According to B3LYP-D4/C-PCM, the fourth transition state in the aqueous cleavage of the Zr-O bond of ZrF3-OSi(OH)3 (a cluster model of a silicate of Zr) by HF with H3O⁺ (3 further explicit waters, etchant at 1 mol/L, its parts already together, a path on which the metal first binds the new group; at this point: Zr-O breaks) has a Zr-O bond distance (bond to the leaving group) of 2.990 Å and a magnitude of the imaginary vibrational frequency of 61 1/cm.